Simulation summary

At the r2SCAN level, a Ga atom (bonded to 4 O; to 5 O without the defect; 2.20 Å from the defect) at an O vacancy (charge 0; the missing O was bonded to 1 In, 1 Ga and 2 Zn; nearest metals Zn at 2.1 Å, Ga at 2.2 Å, In at 2.3 Å, Zn at 2.4 Å and Zn at 3.0 Å) in underdense amorphous InGaZnO4 of density 4.75 g/cm³ (remark: not checked against measurements; a learned potential made the glass; with the core hole its sign may differ) shows an initial-state contribution to the Ga 1s binding energy shift from the average over Ga atoms in the defect-free film of 0.07 eV and an initial-state Ga 1s core-level shift (CLS) from the same atom's binding energy in the pristine structure of -0.26 eV.